Calculated properties

Formula	Symmetry	System	Functional	Remark	Result
Mg3IrAu2	P4/mmm, no. 123	-	PBEsol	-	mean density of states in a window of roughly ±0.2 eV centred on EF 0.300 states/eV per atom; G_Hill 45.89 GPa; VRH Young's modulus 120.9 GPa; stiffness matrix element C11 161.6 GPa; stiffness matrix element C12 79.81 GPa; stiffness matrix element C13 97.07 GPa
InAl3N3Sb	Cm, no. 8	-	HISS	-	mean density of states in a window of roughly ±0.2 eV centred on EF 0.101 states/eV per atom
SrAg2SiTe3Se	P1	-	HSE06	-	calculated direct gap Eg,dir 0.730 eV; directionally averaged hole effective mass (harmonic mean) 0.294 m_e
ScPd6In2	P-62m, no. 189	-	HSE06	-	calculated bandgap energy 0.00 eV
PdNi3S4	P-43m	-	HSE06	-	calculated bandgap energy 0.00 eV
SrZnBiF	P4/nmm, no. 129	ε_biax = +1.5% in the (001) plane	r2SCAN	-	(001) out-of-plane strain -1.758 %
AlB2N2As	Fmm2, no. 42	-	DD-PBE0	-	calculated direct gap Eg,dir 1.761 eV
Na2LaYSe4	P2/m, no. 10	-	r²SCAN-L	-	heat of formation -1.92 eV per atom
AuZrPO5	C2/c, no. 15	-	r2SCAN	doubtful	directionally averaged hole effective mass (harmonic mean) 3.104 m_e
pyrite-type PbO2	Pa-3	-1% biaxial strain in the (001) plane	mBEEF	-	energy difference ΔE with respect to the unstrained lattice 1.847 meV atom⁻¹; ⟨σ∥⟩ (tension positive) -2.001 GPa
MnCo2In	Fm-3m, no. 225	-	PET-OMat-S (machine-learned potential)	-	longitudinal acoustic velocity (polycrystalline average) 4.993 km/s; transverse wave speed cT in a polycrystalline solid 2.613 km/s; ΘD (elastic) 367.3 K
Cu2SnTe3	Imm2, no. 44	ε_biax = +0.5% in the (010) plane	PBEsol	-	atomic volume 28.1 Å³/atom
Cu4AlInS6	Cm, no. 8	uniaxial strain ε = -2% along [001]	r²SCAN+SOC	-	mean density of states in a window of roughly ±0.4 eV centred on EF 0.514 states/eV per atom
Ba2TiTaO6	Fm-3m, no. 225	-	v2-sregTM	-	reflectance at 589 nm 7.362 %; refractive index n (λ = 589 nm) 1.737; optical constant k at λ = 589 nm 0.097; refractive index n (λ = 193 nm) 1.990; optical constant k at λ = 193 nm 0.941
Hf2FeCu3Al2	P3m1, no. 156	-	PET-OMat-S (machine-learned potential)	-	atomic volume 15.0 Å³/atom
Sn2SiGe3Se12	P1, no. 1	-	LDA	doubtful: it includes the strain energy of another functional's geometry	heat of formation -0.19 eV per atom